Simulation summary

According to vdW-DF, F5 Na1 Nb1 O1 Rb2 (I4mm) (remark: doubtful: the average over energy may be far from the value at the Fermi level itself, and can even change the other way) has a density of states within about 0.4 eV of the Fermi energy of 0.285 states/eV per atom.

At the DFT-LDA level, a silicon-on-tin substitution (site 1 of 2) in Ge1 Sn1 (P4̄m2) (1/16 substitution) shows a density of states within about 0.4 eV of the Fermi energy of 0.096 states/eV per atom.

According to HSE06 hybrid DFT, a nitrogen-on-sulfur substitution in Ag1 S4 Zr2 (Fd3̄m) (1/32 substitution) has a density of states within about 0.4 eV of the Fermi energy of 0.302 states/eV per atom.

According to r2SCAN meta-GGA, a zinc-on-indium substitution in In1 Sc1 Zr1 (P6₃/mmc) (1/12 substitution) (remark: doubtful: the cells may differ in a second way, such as a distortion that only some of them made, so their differences needn't come from the stated change) has a density of states within about 0.4 eV of the Fermi energy of 1.098 states/eV per atom.

At the DFT (PBEsol) level, a gold-on-copper substitution (next to 8 Cu) in D03 Cu₃Al (1/24 substitution) shows a density of states within about 0.4 eV of the Fermi energy of 0.274 states/eV per atom.

According to DFT-LDA, a neutral P vacancy in Ti4P3 (I-43d) (28-atom cell) has a density of states within about 0.4 eV of the Fermi energy of 0.663 states/eV per atom.

According to HSE06 hybrid DFT, a neutral lanthanum vacancy defect (next to 6 P) in La5 P4 Sb1 (C2/m) (30-atom host supercell) has a density of states within about 0.4 eV of the Fermi energy of 0.428 states/eV per atom.

According to DFT-LDA, a strontium-on-molybdenum substitution in Al5 Mo1 (C2/c) (1/6 substitution) has a density of states within about 0.4 eV of the Fermi energy of 0.316 states/eV per atom.